Relaxed structures from a DFT study of these cases:
- an O vacancy with added S near the interface of amorphous SiO2 on amorphous InGaZnO4
- an O vacancy near the interface of amorphous SiO2 on amorphous InGaZnO4

They can include metastable forms and reference structures, such as a clean host or a free molecule. Learned potentials proposed many of the starting structures, and made any amorphous part.

A periodic cell (Ga20In20O149SSi35Zn20, charge +2), relaxed in r2SCAN:
245
Lattice="11 0 0 0 11 0 0 0 26.3236" pbc="T T T"
Si 9.329 10.091 0.136
O 7.631 9.958 0.263
O 4.679 10.235 0.267
O 6.709 1.862 0.398
Zn 0.496 5.734 0.498
O 1.579 7.425 0.53
O 9.774 0.54 0.58
Zn 8.837 2.141 0.564
O 4.648 3.725 0.564
Ga 6.264 0.137 0.736
O 2.127 2.476 0.71
O 1.981 10.362 0.796
In 5.445 5.764 0.916
O 9.598 5.976 0.93
O 10.05 9.006 1.135
O 6.678 7.439 1.161
In 8.705 7.518 1.841
Zn 2.985 3.867 1.917
Ga 0.901 8.712 1.863
In 1.752 0.972 2.133
O 9.068 3.279 2.108
O 1.079 4.728 2.175
O 4.276 5.394 2.645
Zn 4.575 9.371 2.607
O 6.057 10.889 2.564
Ga 10.697 3.619 2.827
O 2.646 8.458 2.824
O 6.029 2.92 3.112
O 10.906 7.492 3.102
O 0.683 10.238 3.178
O 3.47 10.92 3.221
O 0.423 2.019 3.35
O 3.105 2.55 3.426
Zn 7.878 2.579 3.392
O 8.197 8.623 3.532
Zn 3.586 6.959 3.646
In 4.904 1.336 3.735
Zn 7.572 10.405 3.663
Ga 5.548 4.566 3.763
O 7.036 5.64 3.774
Zn 0.781 5.923 3.834
Ga 2.244 9.849 4.14
O 8.563 0.964 4.234
O 5.072 8.171 4.161
O 10.351 4.543 4.47
Zn 6.825 7.471 4.573
In 10.665 0.578 4.683
In 9.901 8.238 4.802
O 2.384 6.135 4.933
Ga 2.596 2.166 5.184
In 8.408 5.061 5.314
O 1.789 0.509 5.372
O 4.778 4.551 5.434
O 7.311 3.274 5.541
O 6.322 10.326 5.451
O 2.693 8.959 5.682
O 4.363 1.731 5.763
O 8.421 7.071 5.755
O 10.623 9.827 5.874
O 0.114 6.976 6.095
Zn 4.821 8.927 6.055
O 10.298 1.889 6.349
O 1.919 3.546 6.25
Zn 10.938 3.727 6.261
Ga 3.182 4.979 6.279
In 8.198 1.62 6.433
Ga 1.864 7.46 6.43
S 7.708 10.19 6.351
Ga 5.681 3.543 6.747
O 6.023 7.704 7.069
O 9.449 4.765 7.224
In 2.059 10.469 7.251
O 3.013 6.395 7.437
Ga 4.573 0.91 7.569
O 6.191 1.826 7.576
Ga 10.075 6.51 7.57
O 4.248 10.089 7.58
O 6.617 4.883 7.705
Zn 10.514 9.369 7.785
O 4.045 3.909 7.882
Ga 7.446 8.502 7.885
O 2.808 1.3 8.028
O 1.437 8.563 8.054
O 9.212 8.027 8.263
Zn 10.496 1.628 8.416
O 8.584 2.23 8.473
Ga 2.453 3.026 8.458
Zn 5.497 6.453 8.452
O 0.383 10.936 8.52
Ga 7.976 4.035 8.652
O 0.617 3.23 8.793
O 0.4 6.076 8.809
Ga 6.755 1.48 9.442
In 2.256 6.987 9.409
O 6.922 9.167 9.532
O 5.016 0.708 9.642
O 4.289 7.65 9.555
Ga 10.802 4.61 9.744
In 4.802 9.606 9.766
O 6.651 3.294 9.939
Zn 4.861 4.093 9.912
O 8.968 4.958 9.91
O 3.166 3.015 10.246
Zn 0.975 9.795 10.198
O 6.246 6.095 10.446
O 3.474 5.543 10.573
O 7.665 0.703 10.819
O 2.877 10.152 10.773
O 10.292 10.425 10.887
In 8.361 9.655 10.976
In 3.2 1.147 11.07
O 1.373 8.041 11.079
Ga 7.913 5.857 11.232
O 9.766 2.575 11.426
O 0.549 4.986 11.376
Ga 4.746 6.732 11.366
Zn 2.372 4.253 11.545
O 8.935 7.33 11.658
Ga 10.576 0.968 11.904
In 7.731 2.613 11.875
O 1.293 1.641 11.988
O 4.788 8.526 12.052
O 5.676 2.464 12.315
In 0.151 6.937 12.374
O 7.6 4.63 12.573
Zn 10.533 3.89 12.666
In 2.732 8.943 12.796
O 7.598 9.508 12.894
O 3.601 1.1 13.135
O 4.57 5.73 13.083
O 9.918 0.091 13.449
O 2.199 6.877 13.382
O 2.461 4.178 13.472
Si 5.119 1.541 13.565
Zn 8.514 7.891 13.581
Ga 5.771 9.206 13.566
O 5.939 0.141 13.702
O 10.2 5.553 13.658
O 10.402 8.421 13.686
O 1.363 10.184 13.737
Zn 7.91 0.19 13.93
In 5.979 4.253 13.927
Si 3.119 5.631 13.915
In 1.898 2.068 14.036
O 8.209 2.118 14.037
O 10.843 2.701 14.147
Si 10.835 9.911 14.158
O 6.637 7.732 14.387
O 4.086 9.204 14.535
O 5.143 2.567 14.782
Si 9.46 2.575 15.005
Si 9.756 5.493 15.221
O 8.654 6.688 15.445
O 9.089 4.059 15.546
O 3.435 5.655 15.494
O 6.375 5.309 15.573
Si 6.997 6.752 15.65
O 10.378 10.04 15.721
O 2.1 2.058 16.006
O 0.055 5.717 16.13
Si 4.045 9.692 16.109
O 9.725 1.564 16.229
O 5.39 10.566 16.297
O 7.898 10.786 16.43
O 2.739 10.549 16.482
Si 9.51 0.02 16.67
Si 3.598 5.114 17.027
O 6.623 7.46 17.044
O 4.396 3.733 17.059
O 4.174 8.461 17.131
Si 2.464 1.019 17.158
Si 6.515 0.176 17.261
O 6.31 1.773 17.401
O 2.096 4.957 17.63
Si 0.586 5.529 17.639
Si 4.965 2.528 17.948
Si 5.239 7.51 17.895
O 3.787 1.418 18.023
O 4.467 6.104 17.976
O 1.253 0.921 18.22
O 9.902 10.768 18.201
O 0.569 7.01 18.298
O 10.587 4.556 18.468
O 6.494 10.516 18.741
Si 10.908 0.719 19.063
O 10.063 2.082 19.278
O 5.724 8.071 19.342
O 5.365 3.109 19.413
O 2.604 8.093 19.633
Si 10.344 3.591 19.743
Si 1.145 7.393 19.745
Si 5.864 9.597 19.914
O 4.337 9.97 20.327
O 3.134 4.069 20.402
O 0.268 0.059 20.482
O 0.161 8.425 20.507
O 1.305 6.044 20.611
O 0.668 3.517 20.658
Si 4.709 3.879 20.655
O 9.12 4.141 20.68
O 5.296 5.379 20.878
Si 3.333 8.833 20.883
Si 1.776 4.583 21.083
Si 0.612 9.747 21.343
O 6.699 9.73 21.286
O 2.183 9.597 21.725
O 4.063 7.676 21.779
O 4.937 3.027 22.013
Si 5.025 6.413 22.09
Si 8.825 3.958 22.256
O 7.523 3.05 22.513
O 6.483 6.97 22.482
O 1.937 4.672 22.686
O 10.832 9.838 22.738
O 6.053 0.836 22.827
Si 6.736 10.371 22.789
O 8.91 8.05 22.877
Si 6.092 2.432 22.962
O 10.157 3.374 22.965
O 8.568 5.396 23.043
O 8.319 10.621 23.083
Si 7.88 6.875 23.237
O 4.384 5.548 23.34
Si 9.429 9.505 23.409
Si 2.942 5.005 23.887
O 6.078 9.438 23.926
O 5.768 2.858 24.501
Si 10.585 3.358 24.527
O 0.751 2.264 24.779
O 2.985 3.63 24.774
O 2.38 6.268 24.759
O 7.62 6.903 24.855
O 9.671 9.499 25.002
O 10.931 4.839 25.138
O 2.862 9.029 25.103
O 3.013 0.857 25.18
O 9.144 3.093 25.277
Si 2.251 2.312 25.408
In 8.731 5.196 25.581
In 6.233 8.396 25.64
Si 2.78 7.51 25.719
Si 3.116 10.409 25.946
Si 5.943 3.184 26.066
O 4.34 7.24 26.198
O 6.897 4.505 26.298

A periodic cell (Ga20In20O149SSi35Zn20, charge +2), relaxed in r2SCAN:
245
Lattice="11 0 0 0 11 0 0 0 26.3236" pbc="T T T"
O 6.884 4.583 0.021
Si 9.341 10.126 0.048
O 7.644 10.036 0.185
O 4.664 10.317 0.2
O 9.844 0.579 0.404
O 6.736 1.942 0.447
Zn 8.879 2.14 0.385
Zn 0.482 5.829 0.467
O 1.583 7.491 0.523
O 4.657 3.779 0.627
Ga 6.259 0.188 0.7
O 2.068 2.519 0.702
O 1.991 10.41 0.807
In 5.451 5.848 0.99
O 9.59 6.058 0.958
O 6.694 7.52 1.128
O 10.065 9.089 1.092
In 8.704 7.647 1.813
Ga 0.916 8.821 1.822
O 9.167 3.285 1.94
Zn 2.997 3.916 1.885
O 1.101 4.802 2.123
In 1.782 1.041 2.156
O 5.997 10.929 2.488
Zn 4.514 9.518 2.571
O 4.244 5.496 2.689
Ga 10.737 3.679 2.757
O 2.656 8.553 2.824
Zn 7.851 2.564 3.029
O 10.924 7.587 3.062
O 0.632 10.338 3.166
O 3.406 0.021 3.307
O 0.484 2.137 3.438
O 3.148 2.617 3.373
O 6.054 2.943 3.35
O 8.178 8.769 3.489
O 6.947 5.718 3.644
Zn 0.824 6.019 3.745
Zn 3.631 7.108 3.719
Ga 5.476 4.616 3.809
Zn 7.433 10.489 3.763
In 4.934 1.304 3.956
O 8.511 1.105 4.139
Ga 2.163 9.927 4.14
O 5.098 8.386 4.201
O 10.337 4.639 4.358
Zn 6.821 7.574 4.502
In 10.549 0.718 4.718
In 9.898 8.31 4.739
O 2.349 6.265 4.921
Ga 2.403 2.269 5.046
In 8.415 5.144 5.068
O 6.221 0.09 5.243
O 1.609 0.63 5.454
O 4.738 4.755 5.496
O 8.404 7.117 5.591
O 2.541 9.112 5.695
O 4.085 1.92 5.838
O 10.139 10.002 5.818
O 7.29 3.602 5.913
Zn 5.173 9.462 5.916
O 1.728 3.668 6.077
O 0.135 7.162 6.112
In 7.705 1.533 6.169
Zn 10.791 3.77 6.171
Ga 3.031 5.019 6.231
O 9.912 2.047 6.371
Ga 1.885 7.598 6.456
Ga 5.547 3.704 6.827
O 6.196 8.055 6.958
O 9.415 5.012 7.122
In 2.111 10.553 7.293
O 3.111 6.521 7.372
Ga 4.548 1.048 7.51
O 4.276 10.243 7.454
O 6.021 2.076 7.591
Ga 10.188 6.666 7.605
O 3.786 4.044 7.837
Zn 10.208 9.74 7.751
Zn 5.087 6.807 7.898
S 8.037 10.883 8.016
O 6.244 5.001 8.092
Ga 7.472 8.634 8.108
O 1.5 8.639 8.179
Zn 10.423 1.695 8.253
Ga 8.021 4.492 8.286
O 9.244 8.087 8.277
O 0.41 0.069 8.424
O 2.884 1.294 8.379
O 8.493 2.706 8.641
Ga 2.409 3.052 8.599
O 0.569 3.239 8.777
O 0.458 6.04 8.797
In 2.263 7.012 9.444
O 4.335 7.609 9.487
O 7.477 2.666 9.736
Zn 4.825 4.506 9.689
Ga 6.945 0.845 9.819
Ga 10.748 4.601 9.764
O 8.914 5.095 9.826
O 5.163 0.492 9.856
O 6.94 8.831 9.872
Zn 1.06 9.66 10.041
In 4.857 9.457 10.05
O 3.331 3.11 10.279
O 3.382 5.649 10.654
O 6.145 5.756 10.722
O 10.377 10.24 10.737
O 2.897 10.072 10.806
In 3.234 1.117 10.864
In 8.568 9.293 11.14
O 1.405 7.993 11.159
O 7.937 0.431 11.307
O 0.591 4.931 11.349
Ga 7.905 5.777 11.288
O 9.954 2.551 11.367
Ga 4.742 6.62 11.527
Zn 2.47 4.219 11.613
Ga 10.604 0.828 11.696
O 8.985 7.2 11.759
O 1.338 1.466 11.867
In 7.982 2.608 11.955
O 5.903 2.337 12.114
O 4.801 8.417 12.108
In 0.246 6.817 12.43
Zn 10.883 3.738 12.736
O 7.722 4.57 12.667
In 2.721 8.922 12.818
O 3.703 1.087 12.92
O 7.652 9.258 13.029
O 4.543 5.616 13.179
O 9.987 10.986 13.288
Si 5.231 1.469 13.358
Zn 7.947 0.134 13.534
O 2.351 4.164 13.511
O 2.23 6.863 13.465
O 5.966 0.026 13.565
O 10.305 5.42 13.674
O 10.516 8.369 13.669
Ga 5.809 9.097 13.66
Zn 8.608 7.746 13.758
O 1.412 10.245 13.848
In 6.036 4.209 13.928
In 1.896 1.571 13.957
O 8.301 1.995 14.034
Si 3.076 5.557 13.996
Si 10.849 9.88 14.139
O 10.942 2.502 14.179
O 6.555 7.598 14.533
O 4.081 9.18 14.547
O 5.24 2.472 14.599
Si 9.539 2.441 15.01
Si 9.822 5.367 15.217
O 8.68 6.555 15.413
O 9.176 3.933 15.539
O 6.432 5.147 15.645
O 3.413 5.613 15.567
Si 7.013 6.606 15.734
O 10.303 9.982 15.664
O 2.298 1.865 15.874
O 0.094 5.653 16.142
Si 4.087 9.616 16.14
O 9.742 1.471 16.27
O 5.391 10.56 16.272
O 2.759 10.386 16.615
O 7.894 10.694 16.569
Si 9.491 10.933 16.696
Si 2.521 0.926 17.142
O 4.383 3.662 17.057
Si 3.597 5.054 17.084
O 4.328 8.357 17.101
O 6.736 7.248 17.182
Si 6.499 0.146 17.284
O 6.314 1.749 17.417
O 2.1 4.903 17.704
Si 0.588 5.47 17.664
O 3.808 1.348 18.049
Si 4.964 2.479 17.972
O 4.48 6.027 18.042
Si 5.312 7.404 17.958
O 1.252 0.989 18.131
O 9.995 10.671 18.196
O 0.528 6.956 18.306
O 10.573 4.488 18.453
O 6.397 10.499 18.764
Si 10.959 0.69 19.021
O 10.066 2.014 19.282
O 5.33 3.075 19.44
O 5.733 8.03 19.398
O 2.552 8.061 19.625
Si 10.332 3.532 19.734
Si 1.09 7.368 19.75
Si 5.815 9.573 19.942
O 4.282 9.916 20.35
O 0.405 0.045 20.421
O 3.119 4.098 20.438
O 0.111 8.419 20.492
O 9.08 4.084 20.63
O 1.241 6.032 20.641
O 0.656 3.495 20.656
Si 4.691 3.864 20.678
O 5.325 5.345 20.897
Si 3.284 8.773 20.891
Si 1.742 4.577 21.104
Si 0.601 9.733 21.319
O 6.657 9.773 21.301
O 4.007 7.606 21.767
O 2.143 9.507 21.768
O 4.902 3.025 22.049
Si 5.012 6.388 22.09
Si 8.788 3.978 22.212
O 7.499 3.062 22.519
O 6.44 7.011 22.48
O 1.908 4.672 22.711
O 10.766 9.909 22.671
O 8.874 8.079 22.797
Si 6.687 10.398 22.806
O 6.018 0.865 22.893
O 10.15 3.448 22.91
O 8.53 5.434 22.942
Si 6.072 2.462 22.999
O 8.266 10.639 23.122
Si 7.861 6.898 23.186
O 4.378 5.532 23.348
Si 9.392 9.518 23.363
Si 2.927 5.029 23.897
O 6.004 9.446 23.908
O 5.771 2.91 24.543
Si 10.559 3.466 24.471
O 0.704 2.361 24.757
O 2.972 3.672 24.81
O 2.379 6.31 24.755
O 7.631 6.937 24.811
O 9.671 9.443 24.949
O 10.89 4.939 25.111
O 2.842 9.073 25.089
O 2.938 0.902 25.154
O 9.093 3.208 25.183
Si 2.196 2.359 25.403
In 8.711 5.279 25.614
In 6.225 8.43 25.612
Si 2.783 7.556 25.711
Si 3.096 10.46 25.918
Si 5.944 3.255 26.104
O 4.338 7.283 26.202

A periodic cell (Ga20In20O149SSi35Zn20, charge +2), relaxed in r2SCAN:
245
Lattice="11 0 0 0 11 0 0 0 26.3236" pbc="T T T"
O 6.896 4.542 0.015
Si 9.345 10.077 0.096
O 4.723 10.269 0.144
O 7.649 9.966 0.179
O 6.745 1.89 0.418
O 9.806 0.535 0.487
Zn 8.88 2.127 0.504
Zn 0.471 5.779 0.55
O 1.573 7.456 0.53
O 4.661 3.741 0.599
Ga 6.29 0.147 0.711
O 2.151 2.484 0.737
O 2.06 10.382 0.832
In 5.424 5.795 0.944
O 9.568 6.023 0.984
O 6.636 7.49 1.164
O 10.034 9.027 1.157
In 8.637 7.579 1.854
Ga 0.94 8.741 1.864
Zn 3.038 3.861 1.954
O 9.131 3.255 2.065
In 1.885 0.994 2.196
O 1.11 4.734 2.175
O 6.063 10.822 2.491
Zn 4.622 9.403 2.635
O 4.318 5.414 2.7
Ga 10.741 3.612 2.828
O 2.745 8.46 2.832
O 0.004 7.497 3.087
Zn 7.876 2.48 3.22
O 6.032 2.857 3.183
O 0.733 10.242 3.18
O 3.506 10.94 3.331
O 0.483 2.03 3.374
O 3.171 2.542 3.452
O 8.186 8.586 3.623
Zn 3.708 7.008 3.745
Ga 5.573 4.522 3.804
O 7.029 5.654 3.838
Zn 0.864 5.921 3.826
Zn 7.455 10.333 3.793
In 5.022 1.23 3.995
O 8.582 0.913 4.14
Ga 2.271 9.822 4.141
O 5.162 8.279 4.255
O 10.387 4.55 4.455
In 10.652 0.593 4.667
Zn 6.855 7.437 4.773
In 9.969 8.171 4.765
O 2.427 6.176 4.954
Ga 2.548 2.202 5.168
In 8.443 4.985 5.282
O 6.248 10.961 5.256
O 1.721 0.568 5.456
O 4.777 4.618 5.467
O 7.26 3.29 5.622
O 2.653 9.038 5.722
O 8.55 6.993 5.8
O 10.372 9.862 5.8
O 4.238 1.854 5.931
Zn 5.156 9.375 5.962
O 0.208 7.025 6.122
In 7.866 1.362 6.183
O 1.846 3.572 6.238
O 10.065 1.894 6.298
Zn 10.875 3.668 6.261
Ga 3.141 4.964 6.279
Ga 1.942 7.519 6.465
Ga 5.65 3.587 6.781
O 6.176 7.882 6.927
O 9.441 4.768 7.241
In 2.125 10.505 7.283
O 3.166 6.455 7.415
Ga 10.122 6.509 7.537
O 6.159 1.952 7.639
O 4.324 10.161 7.566
Ga 4.599 0.99 7.681
Zn 10.237 9.612 7.712
O 6.496 4.96 7.809
O 3.961 3.972 7.894
S 8.057 10.652 7.938
Ga 7.516 8.433 8.033
Zn 5.205 6.572 8.055
O 1.517 8.613 8.157
O 2.856 1.266 8.339
Zn 10.386 1.63 8.268
O 9.291 7.96 8.323
O 0.397 10.997 8.45
Ga 2.453 3.051 8.536
O 8.604 2.34 8.563
Ga 7.969 4.101 8.612
O 0.611 3.172 8.816
O 0.474 6 8.755
Ga 6.991 1.377 9.417
In 2.259 6.983 9.416
O 4.338 7.629 9.506
O 5.194 0.637 9.724
Ga 10.788 4.58 9.725
O 6.894 8.748 9.774
In 4.869 9.569 9.784
Zn 4.993 4.202 9.895
O 8.959 4.999 9.919
O 6.723 3.216 9.976
Zn 1.01 9.702 10.004
O 3.291 3.085 10.294
O 3.393 5.63 10.612
O 6.171 5.881 10.596
O 2.893 10.115 10.718
O 10.35 10.354 10.778
In 3.222 1.127 10.89
In 8.445 9.513 10.932
O 7.781 0.681 11.034
O 1.365 8.057 11.098
Ga 7.9 5.871 11.241
O 9.849 2.612 11.394
O 0.553 4.984 11.355
Ga 4.731 6.734 11.354
Zn 2.401 4.266 11.55
Ga 10.602 0.947 11.727
O 8.942 7.329 11.69
In 7.819 2.745 11.813
O 1.321 1.594 11.884
O 4.765 8.509 12.06
O 5.773 2.554 12.4
In 0.17 6.914 12.372
Zn 10.652 3.867 12.685
O 7.688 4.683 12.65
In 2.703 8.967 12.748
O 7.59 9.454 12.861
O 3.647 1.096 12.994
O 4.53 5.713 13.105
O 9.922 0.076 13.285
O 2.179 6.889 13.404
Zn 7.925 0.257 13.483
Si 5.125 1.524 13.519
O 2.404 4.171 13.479
Zn 8.527 7.884 13.622
Ga 5.749 9.189 13.566
O 5.96 0.134 13.652
O 10.261 5.529 13.668
O 10.416 8.436 13.651
O 1.359 10.247 13.737
In 1.9 1.952 13.929
In 5.972 4.285 13.874
Si 3.078 5.62 13.927
O 8.224 2.093 13.981
O 10.864 2.64 14.149
Si 10.817 9.94 14.098
O 6.634 7.738 14.41
O 4.068 9.24 14.519
O 5.093 2.566 14.739
Si 9.458 2.537 14.976
Si 9.764 5.458 15.207
O 8.651 6.659 15.405
O 9.078 4.027 15.496
O 3.397 5.65 15.508
O 6.361 5.29 15.555
O 10.305 10.078 15.634
Si 6.995 6.729 15.655
O 2.24 2.013 15.89
Si 4.042 9.694 16.106
O 9.673 1.557 16.227
O 0.031 5.676 16.156
O 5.363 10.606 16.281
O 2.722 10.511 16.527
O 7.874 10.738 16.542
Si 9.468 0.009 16.66
Si 3.579 5.107 17.034
Si 2.487 1.02 17.12
O 4.412 3.74 17.053
O 6.64 7.399 17.069
O 4.213 8.447 17.097
Si 6.486 0.184 17.278
O 6.303 1.79 17.389
O 2.084 4.914 17.644
Si 0.572 5.488 17.661
Si 5.243 7.496 17.904
O 3.786 1.427 18.011
Si 4.967 2.537 17.957
O 4.44 6.104 17.985
O 1.229 1.053 18.123
O 9.973 10.74 18.157
O 0.559 6.973 18.306
O 10.576 4.512 18.484
O 6.392 10.554 18.764
Si 10.939 0.724 19.019
O 10.047 2.043 19.306
O 5.712 8.081 19.344
O 5.353 3.102 19.426
O 2.582 8.071 19.647
Si 10.333 3.557 19.768
Si 1.124 7.367 19.756
Si 5.822 9.606 19.936
O 0.395 0.032 20.391
O 3.126 4.054 20.425
O 4.295 9.947 20.371
O 0.133 8.405 20.5
O 1.28 6.018 20.623
O 0.664 3.488 20.673
Si 4.702 3.867 20.678
O 9.108 4.117 20.693
O 5.292 5.365 20.886
Si 3.304 8.795 20.913
Si 1.764 4.562 21.105
Si 0.602 9.734 21.316
O 6.688 9.765 21.283
O 4.043 7.638 21.79
O 2.147 9.53 21.769
O 4.943 3.02 22.034
Si 5.023 6.394 22.104
Si 8.818 3.962 22.275
O 7.53 3.035 22.538
O 6.479 6.968 22.472
O 1.933 4.662 22.705
O 10.76 9.91 22.66
Si 6.698 10.366 22.806
O 6.033 0.839 22.878
O 8.905 8.048 22.858
Si 6.094 2.435 22.998
O 10.171 3.416 22.975
O 8.548 5.403 23.042
Si 7.87 6.882 23.239
O 8.27 10.602 23.157
O 4.387 5.534 23.355
Si 9.415 9.501 23.404
Si 2.936 5.017 23.904
O 6.006 9.39 23.876
O 5.777 2.885 24.532
Si 10.582 3.42 24.542
O 2.366 6.298 24.742
O 0.737 2.325 24.819
O 2.983 3.658 24.81
O 7.608 6.929 24.856
O 9.737 9.45 24.983
O 2.838 9.051 25.093
O 2.979 0.881 25.163
O 10.909 4.901 25.167
O 9.127 3.153 25.265
Si 2.243 2.337 25.436
In 8.72 5.247 25.62
In 6.185 8.428 25.631
Si 2.766 7.534 25.71
Si 3.134 10.433 25.923
Si 5.959 3.208 26.1
O 4.32 7.249 26.19

A periodic cell (Ga20In20O149SSi35Zn20, charge +2), relaxed in r2SCAN:
245
Lattice="11 0 0 0 11 0 0 0 26.3236" pbc="T T T"
Si 9.358 10.093 0.077
O 7.663 9.973 0.226
O 4.695 10.251 0.258
O 9.838 0.549 0.435
O 6.744 1.877 0.411
Zn 8.879 2.121 0.444
Zn 0.524 5.744 0.476
O 1.597 7.441 0.531
O 4.674 3.743 0.591
O 2.128 2.504 0.704
Ga 6.295 0.144 0.764
O 2.026 10.395 0.846
O 9.626 5.997 0.898
In 5.457 5.777 0.955
O 10.097 9.049 1.109
O 6.704 7.447 1.159
In 8.751 7.568 1.762
Zn 3.016 3.862 1.94
Ga 0.933 8.745 1.85
O 9.094 3.274 1.983
In 1.846 1.03 2.185
O 1.09 4.735 2.159
Zn 4.512 9.454 2.522
O 6.047 10.836 2.545
O 4.285 5.424 2.686
Ga 10.686 3.631 2.774
O 2.655 8.477 2.827
Zn 7.82 2.515 3.121
O 10.925 7.484 3.066
O 5.965 2.812 3.171
O 0.643 10.213 3.218
O 0.418 2.04 3.343
O 3.454 10.946 3.328
O 3.121 2.522 3.415
O 8.205 8.623 3.471
O 6.995 5.574 3.71
Zn 3.628 7.02 3.721
Ga 5.5 4.468 3.792
Zn 0.824 5.919 3.798
Zn 7.482 10.361 3.818
In 5.016 1.177 4.036
O 8.516 0.997 4.104
Zn 6.745 7.44 4.211
O 5.074 8.347 4.155
Ga 2.216 9.851 4.156
O 10.272 4.609 4.372
In 10.56 0.583 4.625
In 9.943 8.235 4.728
O 2.37 6.189 4.953
Ga 2.455 2.157 5.116
In 8.347 5.024 5.268
O 1.61 0.513 5.429
O 4.723 4.584 5.443
O 6.343 10.933 5.366
O 7.179 3.339 5.603
O 8.302 7.119 5.628
O 2.557 9.027 5.723
O 9.839 9.947 5.818
O 4.114 1.719 5.885
Zn 5.15 9.313 5.984
O 1.737 3.578 6.07
Zn 10.804 3.659 6.11
O 0.138 7.087 6.128
In 7.868 1.459 6.202
O 10.041 1.884 6.231
Ga 3.067 4.916 6.253
Ga 1.922 7.495 6.494
Ga 5.604 3.628 6.817
O 5.92 7.723 6.906
O 9.436 4.782 7.144
Ga 7.668 7.899 7.205
In 2.034 10.473 7.296
O 3.106 6.393 7.435
O 4.242 10.137 7.549
O 6.081 1.923 7.582
Ga 10.287 6.395 7.629
Ga 4.502 0.976 7.654
O 3.86 3.905 7.76
O 6.547 4.967 7.772
Zn 9.943 9.631 7.769
Zn 5.153 6.428 8.149
Zn 10.415 1.634 8.218
O 9.216 7.772 8.197
O 1.554 8.549 8.206
S 7.557 10.087 8.194
O 8.497 2.172 8.314
O 0.249 10.894 8.341
O 2.766 1.242 8.354
Ga 2.48 3.042 8.627
Ga 7.952 4.013 8.604
O 0.555 5.874 8.825
O 0.625 3.104 8.881
Ga 6.906 1.379 9.362
In 2.3 6.963 9.467
O 4.426 7.597 9.56
O 7.044 9.226 9.56
O 5.109 0.66 9.676
In 4.764 9.588 9.712
Ga 10.792 4.477 9.818
O 8.976 4.959 9.854
O 6.815 3.181 9.956
Zn 0.965 9.657 10.01
O 3.33 3.101 10.358
Zn 5.143 3.951 10.579
O 6.157 5.771 10.72
O 2.87 10.114 10.724
O 3.334 5.683 10.766
O 10.372 10.4 10.81
O 7.739 0.649 10.872
In 3.171 1.123 10.965
O 1.374 8.035 11.124
In 8.479 9.628 11.15
Ga 7.932 5.788 11.254
O 9.81 2.598 11.356
O 0.499 4.965 11.439
Ga 4.744 6.726 11.425
Zn 2.337 4.266 11.612
O 8.836 7.343 11.67
Ga 10.624 0.974 11.791
O 1.318 1.677 11.922
In 7.787 2.535 11.871
O 4.819 8.53 12.05
O 5.673 2.613 12.262
In 0.247 6.914 12.45
O 7.796 4.547 12.636
Zn 10.395 3.928 12.699
In 2.735 8.968 12.758
O 3.604 1.179 13.047
O 7.631 9.505 13.03
O 4.61 5.698 13.165
O 9.922 0.114 13.339
O 2.246 6.9 13.444
Si 5.112 1.607 13.487
O 2.453 4.2 13.537
O 5.938 0.207 13.568
Zn 8.525 7.835 13.631
O 10.405 8.458 13.626
Ga 5.78 9.221 13.571
O 10.198 5.612 13.705
O 1.376 10.226 13.708
Zn 7.891 0.208 14.004
In 1.891 2.085 13.99
In 6.094 4.278 13.97
Si 3.152 5.633 13.97
O 8.214 2.12 14.071
O 10.835 2.724 14.135
Si 10.836 9.955 14.085
O 6.606 7.709 14.42
O 4.098 9.246 14.512
O 5.191 2.586 14.738
Si 9.474 2.596 15.019
Si 9.768 5.521 15.265
O 8.667 6.722 15.489
O 9.101 4.08 15.564
O 6.426 5.304 15.645
O 3.441 5.692 15.552
O 10.361 10.086 15.646
Si 7.002 6.768 15.695
O 2.129 2.059 15.96
Si 4.064 9.713 16.091
O 9.751 1.593 16.246
O 0.08 5.731 16.153
O 5.415 10.592 16.251
O 7.91 10.82 16.406
O 2.755 10.556 16.476
Si 9.528 0.041 16.646
Si 2.479 1.035 17.128
O 4.419 3.755 17.073
Si 3.608 5.13 17.067
O 6.64 7.475 17.089
O 4.207 8.486 17.117
Si 6.522 0.197 17.244
O 6.323 1.792 17.395
O 2.108 4.948 17.672
Si 0.604 5.533 17.663
Si 5.242 7.533 17.918
O 3.8 1.429 18.002
Si 4.977 2.54 17.953
O 4.465 6.13 18.015
O 1.263 0.954 18.186
O 9.933 10.763 18.168
O 0.587 7.016 18.312
O 10.585 4.562 18.465
O 6.49 10.526 18.717
Si 10.928 0.725 19.037
O 10.073 2.079 19.268
O 5.374 3.099 19.427
O 5.717 8.099 19.365
O 2.617 8.126 19.631
Si 10.345 3.591 19.736
Si 1.169 7.404 19.755
Si 5.868 9.63 19.916
O 4.343 10.006 20.338
O 0.3 0.057 20.447
O 3.14 4.043 20.418
O 0.176 8.424 20.519
O 0.67 3.534 20.648
O 1.351 6.053 20.615
Si 4.718 3.876 20.666
O 9.109 4.135 20.659
O 5.287 5.386 20.868
Si 3.345 8.859 20.887
Si 1.788 4.583 21.088
Si 0.624 9.759 21.335
O 6.714 9.777 21.278
O 2.191 9.613 21.734
O 4.069 7.694 21.776
O 4.959 3.04 22.031
Si 5.026 6.426 22.078
Si 8.832 3.964 22.24
O 7.545 3.041 22.517
O 6.488 6.979 22.458
O 1.944 4.674 22.694
O 10.823 9.87 22.715
O 8.912 8.051 22.822
Si 6.736 10.382 22.798
O 6.057 0.847 22.861
O 10.19 3.406 22.921
Si 6.111 2.443 22.982
O 8.566 5.403 23.02
O 8.318 10.62 23.109
Si 7.885 6.882 23.212
O 4.391 5.563 23.33
Si 9.431 9.493 23.384
Si 2.954 5.019 23.888
O 6.067 9.425 23.907
O 5.794 2.881 24.52
Si 10.61 3.393 24.484
O 0.768 2.296 24.753
O 3.008 3.649 24.781
O 2.398 6.288 24.759
O 7.633 6.92 24.832
O 9.682 9.42 24.972
O 10.95 4.866 25.113
O 2.86 9.052 25.121
O 3.011 0.874 25.184
O 9.149 3.131 25.199
Si 2.257 2.335 25.408
In 8.739 5.212 25.565
In 6.242 8.408 25.636
Si 2.799 7.526 25.724
Si 3.128 10.432 25.957
Si 5.966 3.202 26.087
O 4.357 7.255 26.207
O 6.917 4.526 26.319
